Simulation summary

CuIn2Pd9 (space group P4/mmm); r2SCAN; electrons per atom (filled shells, In 5p) 1.9; band centre from the Fermi level (filled shells, In 5p) -3.71 eV
Ca2MgO3 (space group P-3m1); r2SCAN; quadrupole coupling size (Mg) 3.29 MHz; highest NQR line (Mg) 0.986 MHz
CCe2Os2Si2 (space group C2/m); r2SCAN; site moments (Ce) 0.84 μB
La2CCl (space group R-3m); r2SCAN; states at the Fermi level 0.41 per eV per atom